Calculated properties

We ran r2SCAN+D3(BJ) on TaS$_2$ in No. 166 (-2.4% strain along [1$\bar{1}$00], no Poisson relaxation) and found that its mean distance to the nearest neighbour is 2.450 Å, its shortest distance from S to its first shell of neighbours is 2.450 Å and its longest distance from S to its first shell of neighbours is 2.459 Å.

When ZrAuGa in No. 216 (+1.5% strain along [001], no Poisson relaxation) is calculated with DFT-r2SCAN, the mean distance to the nearest neighbour is 2.726 Å, the shortest distance from Au to its first shell of neighbours is 2.726 Å and the longest distance from Au to its first shell of neighbours is 2.726 Å.

We ran DFT-r2SCAN on ordered Ga$_{0.5}$Al$_{0.5}$N in No. 166 (applied [0001]–[1$\bar{1}$00] shear of +4.5%) and found that its mean distance to the nearest neighbour is 2.015 Å, its shortest distance from Ga to its first shell of neighbours is 2.039 Å and its longest distance from Ga to its first shell of neighbours is 2.127 Å.

We ran DFT-r2SCAN on Ag$_2$CuAl$_3$ in No. 164 (using the Pd$_2$CuAl$_3$ cell parameters) and found that its mean distance to the nearest neighbour is 2.575 Å and its mean distance from the Ag site to its 8 nearest neighbours is 2.629 Å.

When Cu3Au-type NbIr$_3$ ((001)-plane biaxial strain: +2.25%, cell clamped out of plane) is calculated with DFT-r2SCAN, the mean distance to the nearest neighbour is 2.788 Å, the shortest distance from Ir to its first shell of neighbours is 2.788 Å and the longest distance from Ir to its first shell of neighbours is 2.819 Å.

We ran DFT-r2SCAN on Sn$_3$S$_2$Se in No. 123 (using the Pb$_3$S$_2$Se cell parameters) and found that its mean distance to the nearest neighbour is 2.981 Å and its mean distance from the Sn site to its 6 nearest neighbours is 3.023 Å.

When Na$_2$HfAs$_2$ in No. 164 (using the Na$_2$ThAs$_2$ cell parameters) is calculated with DFT-r2SCAN, the mean distance to the nearest neighbour is 2.913 Å and the mean distance from the Hf site to its 6 nearest neighbours is 2.911 Å.

We ran DFT-r2SCAN on CdRuF$_6$ in No. 148 (remark: doubtful: two programs disagree under PBEsol) and found that its mean distance to the nearest neighbour is 1.962 Å, its lattice constant a is 5.139 Å, its lattice constant c is 14.60 Å and its mean distance from the Ru site to its 6 nearest neighbours is 1.924 Å.

We ran r2SCAN+rVV10 on Hf3PtS3Se5 in P3m1 (+2% biaxial strain in the (0001) plane, other dimensions held) and found that its mean distance to the nearest neighbour is 2.587 Å, its shortest distance from Se to its first shell of neighbours is 2.510 Å and its longest distance from Se to its first shell of neighbours is 2.687 Å.

We ran DFT-PBEsol on CsLi$_2$As in No. 59 (using the CsLi$_2$Sb cell parameters) and found that its mean distance to the nearest neighbour is 2.880 Å and its mean distance from the As site to its 6 nearest neighbours is 2.723 Å.

We ran DFT-r2SCAN on SnTe$_2$ in No. 43 (using the GeTe$_2$ cell parameters) and found that its mean distance to the nearest neighbour is 2.793 Å and its mean distance from the Sn site to its 4 nearest neighbours is 2.992 Å.

We ran DFT-PBEsol on PdAu$_2$InSb in No. 156 (using the PdNi$_2$InSb cell parameters) and found that its mean distance to the nearest neighbour is 2.526 Å and its mean distance from the Au site to its 11 nearest neighbours is 2.768 Å.

When TiCu$_2$Ir in No. 99 (using the TiCu$_2$Al cell parameters) is calculated with DFT-r2SCAN, the mean distance to the nearest neighbour is 2.512 Å and the mean distance from the Ir site to its 13 nearest neighbours is 2.750 Å.

We ran DFT-r2SCAN on alpha-SnS in No. 62 ((100)-plane biaxial strain: +2%, cell clamped out of plane) and found that its mean distance to the nearest neighbour is 2.630 Å, its shortest distance from S to its first shell of neighbours is 2.630 Å and its longest distance from S to its first shell of neighbours is 2.658 Å.

When In3AlNP3 in Cm (+5.4% shear strain between [001] and [010]) is calculated with DFT-r2SCAN, the mean distance to the nearest neighbour is 2.282 Å, the shortest distance from Al to its first shell of neighbours is 2.028 Å and the longest distance from Al to its first shell of neighbours is 2.461 Å.

When rock-salt YN in No. 225 (applied [001]–[110] shear of +3.6%) is calculated with DFT-HSE06, the mean distance to the nearest neighbour is 2.441 Å, the shortest distance from N to its first shell of neighbours is 2.441 Å and the longest distance from N to its first shell of neighbours is 2.441 Å.

When PbZnSeTe in R3m (on the lattice of HgZnSeTe) is calculated with DFT-r2SCAN, the mean distance to the nearest neighbour is 2.591 Å and the mean distance from the Pb site to its 4 nearest neighbours is 2.810 Å.

When Cs$_2$AgAs in No. 63 ((001)-plane biaxial strain: +4.5%, cell clamped out of plane) is calculated with DFT-r2SCAN, the mean distance to the nearest neighbour is 3.225 Å, the shortest distance from Ag to its first shell of neighbours is 2.559 Å and the longest distance from Ag to its first shell of neighbours is 2.559 Å.

We ran DFT-r2SCAN on WGe$_2$ in No. 180 (using the CrGe$_2$ cell parameters) and found that its mean distance to the nearest neighbour is 2.564 Å and its mean distance from the W site to its 10 nearest neighbours is 2.635 Å.

When MoN in P63/mmc (+1% uniaxial strain along [0001], other dimensions held) is calculated with DFT-r2SCAN, the mean distance to the nearest neighbour is 2.164 Å, the shortest distance from Mo to its first shell of neighbours is 2.143 Å and the longest distance from Mo to its first shell of neighbours is 2.225 Å.

We ran DFT-HSE06 on LiSr$_2$PO in No. 123 (using the LiSr$_2$AsO cell parameters) and found that its mean distance to the nearest neighbour is 2.496 Å and its mean distance from the P site to its 12 nearest neighbours is 3.363 Å.

We ran DFT-r2SCAN on RbMgAs in No. 129 (using the RbMgP cell parameters) and found that its mean distance to the nearest neighbour is 2.948 Å and its mean distance from the As site to its 4 nearest neighbours is 2.682 Å.

When B2 RhAl (+2% strain along [110], no Poisson relaxation) is calculated with DFT-r2SCAN, the mean distance to the nearest neighbour is 2.579 Å, the shortest distance from Rh to its first shell of neighbours is 2.579 Å and the longest distance from Rh to its first shell of neighbours is 2.613 Å.

When Y$_2$S$_2$Se in No. 71 (applied [010]–[100] shear of +4.5%) is calculated with DFT-r2SCAN, the mean distance to the nearest neighbour is 2.754 Å, the shortest distance from S to its first shell of neighbours is 2.725 Å and the longest distance from S to its first shell of neighbours is 2.728 Å.